First-principles data

When the (10-2) surface of Tl2HfSe3 (P21/m) is calculated with r2SCAN+rVV10, the surface energy is 0.28 J/m2.
When a (114)-oriented surface of Fe5SiB2 (#140) is calculated with DFT (r2SCAN), the surface energy is 2.48 J/m2.
When the (01-15) surface of Ti2VC2 (R-3m) is calculated with DFT (r2SCAN), the surface energy is 1.94 J/m2.
When the (110) surface of B33 HfPt (Cmcm) is calculated with DFT (r2SCAN), the work function is 4.41 eV.